Simulation summary

Q: What does ωB97X-D3(BJ) give for the reactant complex of the gas-phase abstraction Rh(EtCp)(CO)2 + H → Rh(cyclo[C(CHCH3)CHCHCHCH])(CO)2 + H2 (doublet)?
A: The carbon–hydrogen distance for the bond that the reaction cleaves is 1.10 angstrom, the Mayer bond order for the carbon–hydrogen bond that undergoes cleavage in the reaction is 0.94, the H–H distance (bond formed in the reaction) is 3.25 angstrom and the H–H Mayer bond order (bond formed in the reaction) is 0.00.